formula & space group & case & functional & result \\
\hline
SnZn$_2$Sb$_2$ & I4cm, tetragonal & - & PBEsol & average volume per atom 24.6 Å³ per atom \\
FeB & Cmcm & Mo substituting for Fe, 1 in 12 & AM05 & density of states N(E) averaged over approximately E$_F$ ± 0.4 eV 0.741 states/eV per atom; spin polarization around the Fermi energy -41.33 %; total magnetization of the cell 17.35 Bohr magnetons; maximum spin magnetic moment on a single atom 1.748 Bohr magnetons \\